DFT results

Crystal & Symmetry & System & Theory & Result \\
\hline
wakefieldite (yttrium vanadate) & - & +4.5% shear strain between [001] and [100] & DFT-PBEsol & strain energy per atom 3.806 meV per atom; shear stress τ 2.062 GPa \\
B$_{3}$N$_{2}$As & I-4m2, tetragonal & -3.6% uniaxial strain along [001] & DFT (r2SCAN) & strain energy per atom 16.39 meV per atom; uniaxial normal stress (compression negative) -17.27 GPa \\